Simulation summary

In8N5P3 (Pm), neutral H interstitial, 32-atom cell, from the pure elements / DFT-HSE06 (remark: doubtful: it includes the strain energy of another functional's geometry) / E_f: 0.2 eV
La1 Sc1 Zn4 (F-43m), neutral antisite scandium on the lanthanum sublattice (Sc_La), vs. pure elements, 24 atoms/cell / MS0 (remark: doubtful: it includes the strain energy of another functional's geometry) / E_f: 0.0 eV
Ga2 In3 P5 (C2), neutral indium vacancy (V_In) (site 2 of 2), vs. pure elements, 30 atoms/cell / r2SCAN+D3(BJ)-ATM / E_f: 4.7 eV
Ca5Ga2Al (Fmmm), neutral He interstitial, 32-atom cell, from the pure elements / r2SCAN+SOC (remark: doubtful: it includes the strain energy of another functional's geometry) / E_f: 0.5 eV
MoCoGa (I4mm), neutral Mo-on-Ga antisite, 27-atom cell, from the pure elements / DFT-PBEsol / E_f: 1.3 eV
Ba2 Ir1 Mn1 O6 (Fm-3m), neutral manganese vacancy (V_Mn), vs. pure elements, 40 atoms/cell / r2SCAN-L (remark: doubtful: it includes the strain energy of another functional's geometry) / E_f: 3.9 eV
Mn2 O6 Ti1 (P-31m), neutral oxygen interstitial (O_i), vs. pure elements, 27 atoms/cell / r2SCAN+rVV10 (remark: not the ground state; doubtful: it includes the strain energy of another functional's geometry) / E_f: 3.3 eV
Mg2HfPd9 (P4/mmm), neutral Pd vacancy (site 2 of 4), 48-atom cell, from the pure elements / BEEF-vdW (remark: doubtful: it includes the strain energy of another functional's geometry) / E_f: 1.1 eV
Ag1 Cu9 (Cmmm), neutral carbon interstitial defect (C_i), 50-atom supercell, Cu-rich conditions / DFT-HSE06 (remark: doubtful: it includes the strain energy of another functional's geometry) / E_f: 3.0 eV
Au6AgSn (P-6m2), neutral Ag interstitial, 24-atom cell, from the pure elements / DFT-PBEsol / E_f: 2.2 eV
Au2 Cr1 Pd1 (P4/mmm), neutral antisite gold on the palladium sublattice (Au_Pd), vs. pure elements, 32 atoms/cell / DFT-PBEsol / E_f: 0.4 eV
Ta3Pd (Pm-3n), neutral Ta vacancy, 32-atom cell, Pd-rich / DFT-PBEsol / E_f: 2.4 eV
Si8 Ta2 Ti3 Zr3 (Pm), neutral tantalum vacancy (V_Ta) (site 2 of 2), vs. pure elements, 32 atoms/cell / r2SCAN-L (remark: doubtful: it includes the strain energy of another functional's geometry) / E_f: 1.8 eV
GaAlN2 (P4/nmm), neutral Al-on-Ga antisite, 32-atom cell, from the pure elements / DFT-HSE06 / E_f: -2.5 eV
YSc2Hf3N6 (C2/m), neutral Hf vacancy (site 2 of 2), 36-atom cell, from the pure elements / r2SCAN+SOC (remark: doubtful: it includes the strain energy of another functional's geometry) / E_f: 3.3 eV
C3 Hf5 Sn2 (P-1), neutral antisite tin on the hafnium sublattice (Sn_Hf) (site 2 of 3), vs. pure elements, 30 atoms/cell / OFR2 (remark: doubtful: it includes the strain energy of another functional's geometry) / E_f: 4.4 eV
Au2 Ba6 P1 Pt1 (R3), neutral antisite gold on the phosphorus sublattice (Au_P), vs. pure elements, 40 atoms/cell / DFT-r2SCAN / E_f: 0.8 eV
La6 O12 Sn1 (R-3), neutral oxygen vacancy (V_O) (next to 1 Sn), vs. pure elements, 38 atoms/cell / AM05 (remark: doubtful: it includes the strain energy of another functional's geometry) / E_f: -0.3 eV
TaVMn2Ir2Al2 (P-4m2), neutral Al-on-Mn antisite, 32-atom cell, from the pure elements / DFT-HSE06 (remark: doubtful: it includes the strain energy of another functional's geometry) / E_f: 0.6 eV
Al5 S8 Zn1 (I-4m2), neutral aluminum vacancy (V_Al) (4-fold site), vs. pure elements, 28 atoms/cell / DFT-PBEsol / E_f: 0.6 eV
Cd1 Hg1 S1 Te1 (R3m), neutral tellurium vacancy (V_Te) (next to 3 Cd and 1 Hg), vs. pure elements, 32 atoms/cell / DFT-PBEsol / E_f: 1.4 eV
Ag2 F7 K3 (Ccce), neutral fluorine vacancy (V_F) (site 2 of 3), vs. pure elements, 24 atoms/cell / PET-MAD-S 1.6 (machine-learned potential) (remark: doubtful) / E_f: 2.9 eV
Cd4 S3 Te1 (P-4m2), neutral sulfur vacancy (V_S) (site 1 of 2), vs. pure elements, 32 atoms/cell / DFT (LDA) (remark: doubtful: it includes the strain energy of another functional's geometry) / E_f: 3.2 eV
Ba2SrReO6 (C2/m), neutral O interstitial, 30-atom cell, from the pure elements / SevenNet-0 (machine-learned potential) / E_f: -0.4 eV